First-principles data

Q: What does derived from HSE06, and from the study of doping limits (r2SCAN, against HSE06's band edges) give for Ag2SiO3 (silver metasilicate) (P2_12_12_1, no. 19)?
A: The energy difference between the n-type and p-type doping limits is 2.12 eV.

Q: What does r2SCAN give for the (110) surface plane of TiRuAs (Ima2, no. 46)?
A: The energy of hydrogen adsorption with the regularized-restored SCAN (r²SCAN) functional is -0.88 eV, the energy of sulfur adsorption with the regularized-restored SCAN (r²SCAN) functional is -2.35 eV and the E_ads(H) − E_ads(S) (r2SCAN) is 1.47 eV.

Task: estimate the r2SCAN+U result for Ca16LaMo15O48 (P1, no. 1).
Answer: incompressibility 171 GPa

Task: estimate the r2SCAN result for the (110) surface of TiZn8Si7Sb16 (I-4).
Answer: surface energy σ 0.77 J m⁻²

Task: estimate the r2SCAN+rVV10 result for Ag2CdGeSe4 (Pc, no. 7).
Answer: mass per unit volume 5.73 g/cc, energy above the convex hull of competing phases 7 meV/atom and cohesive energy 3.17 eV/atom

Q: What does r2SCAN give for the (211) surface of MgRh7 (Fm-3m)?
A: The surface energy σ is 2.42 J m⁻².

Q: What does the study of a defect (r2SCAN, against HSE06's band edges) give for P on S's site in Cu2In2SeS3 (C2)?
A: The defect formation energy at mid-gap under the most favorable growth conditions is 0.78 eV and the defect formation energy E_f (most stable site, EF at mid-gap, growth conditions favoring the defect) is 0.78 eV.

Task: estimate the r2SCAN result for LiRuGe4 (I4/mcm, no. 140).
Answer: net magnetic moment μ 0.00 Bohr magnetons per atom